DFT results

Calculations on H interstitial near the HfO2–Si(001) interface (2.2 Å into the amorphous HfO2 from interface 1, the upper (001) face of Si against HfO2, bonded to 1 O at charge +1, bonded to 1 Hf + 1 Si at charge -1) with HSE06 hybrid DFT (remark: one site in one model; shallow levels aren't counted) yield an equilibrium charge state for any Fermi level position in the Si gap of 1 e.
With HSE06 hybrid DFT, we obtain for an O vacancy near the interface of HfSiO4 on Si(001) (5.7 Å into the amorphous HfSiO4 from interface 2, the lower (001) face of Si against HfSiO4, at a site bonded to 2 Si) (remark: one site in one model; shallow levels aren't counted) an equilibrium charge state for any Fermi level position in the Si gap of 0.00 e.
Calculations on a Si dangling bond (backed by three Si, a model of the Pb1 centre) with added F near the interface of Si(001)/Si4O5N2 interface (1.1 Å from interface 2 on the Si side) with HSE06 hybrid DFT (remark: one site in one model; shallow levels aren't counted; a lower structure may be missing) yield an equilibrium charge state for any Fermi level position in the Si gap of 0.00 e.
With HISS, we obtain for an O vacancy adjacent to the Si(001)/SiO2 interface in model 3 (2-coordinated site (all Si) in amorphous SiO2, 2.7 Å away from interface 1) (remark: one site in one model; shallow levels aren't counted) an equilibrium charge state for any Fermi level position in the Si gap of 0.00 e.
With TASK, we obtain for a near-interfacial N-DB (backed by 2 Si, H added) in the Si3N4/Si(001) stack (0.7 Å from interface 1 on the Si side) (remark: one site in one model; shallow levels aren't counted; a lower structure may be missing) an equilibrium charge state for any Fermi level position in the Si gap of 0.00 e.
With TASK, we obtain for an O vacancy near the interface of Hf0.5Zr0.5O2/SiO2 on Si(001) (0.1 Å into the amorphous Hf0.5Zr0.5O2 from interface 3, the second interface of SiO2 with Hf0.5Zr0.5O2, at a site bonded to 1 Si + 1 Zr) (remark: one site in one model; shallow levels aren't counted) an equilibrium charge state for any Fermi level position in the Si gap of 0.00 e.
Calculations on a Si dangling bond (backed by two Si and one O) with added F near the interface of Al2O3 on Si(001) (0.6 Å into the Si from interface 1, the upper (001) face of Si against Al2O3) with r2SCAN meta-GGA (remark: one site in one model; shallow levels aren't counted; a lower structure may be missing) yield an equilibrium charge state for any Fermi level position in the Si gap of 0.00 e.
With HISS, we obtain for H interstitial near the Si2N2O–Si(001) interface (site in a-Si2N2O at 4.5 Å from interface no. 2, bound to 1 N in the +1 state and to 2 Si in the -1 state) (remark: one site in one model; shallow levels aren't counted; its depth differs with its charge) an equilibrium charge state for any Fermi level position in the Si gap of 1 e.